First-principles data

[r2SCAN+DMFT at 600 K, paramagnetic] LiMn2N3 (space group Cmc21): maximum root-mean-square z component of the instantaneous local moment in DMFT = 2.28 μ_B, paramagnetic DMFT band gap = 0.0 eV
[r²SCAN] D019 WCo3 (space group P6_3/mmc): bulk elastic modulus = 254 GPa
[r²SCAN] Th2AsON (space group P3m1): atomic volume = 19.9 Å^3/atom
[self-consistent phonons (a learned potential corrected by r2SCAN, on DFT's structure as the potential relaxed it when warm)] BaSr2(PO4)2 (space group R-3m), temperature: 300: minimum static SCPH frequency in the supercell at 300 K with a machine-learned potential corrected to r2SCAN = 61 1/cm, static-limit frequency of the lowest-lying mode that doubles the unit cell, from SCPH at 300 K with a machine-learned potential corrected to the r2SCAN level = 61 1/cm, static frequency of the lowest Γ-point optical phonon at 300 K from SCPH with an r2SCAN-corrected potential = 83 1/cm, SCPH anharmonicity parameter σ at T = 300 K with quantum nuclear motion, using an interatomic potential corrected to the r2SCAN level = 0.20, equilibrium volume at 300 K (SCPH, r2SCAN-corrected MLIP) = 13.59 Å^3/atom, vibrational free energy F_vib at T = 300 K (SCPH, r²SCAN-corrected ML potential) = 47.5 meV per atom
[HSE] PbAl2O4 (space group Ama2): calculated electronic band gap = 5.27 eV
[r2SCAN+rVV10] CdAsP (space group Pna2_1): shear modulus G = 26 GPa, E-modulus = 67 GPa
[r²SCAN] CeHf7O16 (space group P1), (010)-oriented surface (remark: may be polar): surface energy σ = 1.46 J/m^2
[r²SCAN] inverse perovskite Sc3AlN: E_f = -1.20 eV atom⁻¹
[HSE] Sb4SiSe8 (space group F-43m): calculated electronic band gap = 1.04 eV
[r²SCAN] ordered Ta0.5Nb0.5O2 (space group C2/m): mean Li half-cell voltage on discharge to 0.05 V = 0.81 V, specific capacity for lithium down to 0.05 V = 635 mAh/g, ΔV/V (Li half-cell, discharged to 0.05 V) = 62 %
[HSE] Li5AlCl8 (space group Cmmm): calculated electronic band gap = 6.78 eV
[r²SCAN] Ba3CrO6 (space group Cmc2_1): calculated electronic band gap = 0.94 eV
[HSE] Ba2PbO3 (space group P2_1/c): Young's modulus calculated with HSE06 = 60 GPa, G_HSE06 = 23 GPa, incompressibility = 47.9 GPa
[HSE] Cs2AgNbS4 (space group Fddd): calculated electronic band gap = 3.17 eV
[HSE] Sc4V2O9 (space group P-3c1): atomic volume = 11.1 Å^3/atom
[HSE] AgZn2GaSe4 (space group I-42m): calculated E_g^dir = 1.84 eV, calculated E_g^SOC = 1.74 eV